{"compound": "As2CdSi", "space_group": "Pna2_1, no. 33", "method": "r²SCANh", "calculated band gap [eV]": 1.7, "experiment": "As2CdSi (chalcopyrite, I-42d): band gap = 1.55 eV (298 K, direct)"}
{"compound": "B2O7Si2", "space_group": "Cm, no. 8", "method": "r²SCAN+rVV10", "magnetic moment [μB/atom]": 0.0}
{"compound": "Ce6O12Si", "space_group": "R-3, no. 148", "method": "r2SCAN", "calculated band gap [eV]": 0.0}
{"compound": "B2SSe", "space_group": "P2_1/m, no. 11", "method": "the Bethe-Salpeter equation (on r²SCAN's bands)", "binding energy of the lowest singlet exciton by the Bethe-Salpeter equation [eV]": 0.336, "height of the first bright exciton above the lowest singlet [meV]": 0.000, "separation of the lowest singlet from the first that isn't dark [meV]": 0.000, "total oscillator strength of the first bright exciton [per nm³]": 0.10, "best-polarised oscillator strength of the first bright exciton [per nm³]": 0.3, "height of the lowest singlet exciton above the lowest triplet [meV]": 66.9}